DFT results

Task: estimate the PET-OMAD-S+D3(BJ) (machine-learned potential) result for Al₄As₃Sb (Pmm2, orthorhombic) (P = 1.5 GPa).
Answer: mean atomic volume 23 Å³/atom

Q: What does AK13 give for Na2SrSbF (P4/mmm)?
A: The hole effective mass (harmonic mean over directions) is 0.399 m₀.